Calculations on a neutral Ba vacancy in rhombohedral BaTiO3 in R3m (under -1.6% of biaxial strain in the (0001) plane, 35-atom cell) with PBE yield an avg. 1NN radial relaxation around the defect (+ outward, − inward) of 0.033 Å and a maximum change in position of a host atom of 0.095 Å.

With PBE, we obtain for a neutral O vacancy (2-fold site) in orthorhombic BiVO4 (48-atom supercell) an avg. 1NN radial relaxation around the defect (+ outward, − inward) of 0.145 Å and a maximum change in position of a host atom of 1.007 Å.

With PBE, we obtain for a neutral Ta antisite on the Nb site in hexagonal ordered Ta0.5Nb0.5C in P-6m2 (32-atom supercell) an avg. 1NN radial relaxation around the defect (+ outward, − inward) of -0.010 Å and a maximum change in position of a host atom of 0.010 Å.

Calculations on a neutral Cu vacancy in Ti2CuAl in Cmmm (32-atom cell) with PBEsol yield an avg. 1NN radial relaxation around the defect (+ outward, − inward) of 0.015 Å and a maximum change in position of a host atom of 0.146 Å.

With PBEsol, we obtain for a neutral Ni antisite on the Co site (site 2 of 2) in orthorhombic cobalt nickel silicide Co3NiSi8 in Cmmm (24-atom supercell) an avg. 1NN radial relaxation around the defect (+ outward, − inward) of 0.025 Å and a maximum change in position of a host atom of 0.026 Å.

Calculations on a neutral Ge vacancy in rutile GeO2 in P42/mnm (under -2% of biaxial strain in the (001) plane, 24-atom cell) with PBE yield an avg. 1NN radial relaxation around the defect (+ outward, − inward) of 0.071 Å and a maximum change in position of a host atom of 0.092 Å.

With rev-vdW-DF2, we obtain for a neutral W antisite on the S site (site 2 of 3) in trigonal TaWS3Te in P3m1 (24-atom supercell) an avg. 1NN radial relaxation around the defect (+ outward, − inward) of -0.248 Å and a maximum change in position of a host atom of 0.310 Å.

With PBE+D3(BJ), we obtain for a neutral S antisite on the Se site (site 1 of 2) in trigonal ordered PtS0.5SeTe0.5 in P3m1 (24-atom supercell) an avg. 1NN radial relaxation around the defect (+ outward, − inward) of -0.029 Å and a maximum change in position of a host atom of 0.081 Å.